Computed values

gaseous RuI2(CO)2, name: dicarbonyldiiodoruthenium by B2GP-PLYP-D3(BJ)//ωB97X-D3(BJ) (remark: not checked against measurements; probably a little low, as the bonds to iodine come out too short) -> vertical electron affinity 2.28 eV, anion vertical detachment energy 4.25 eV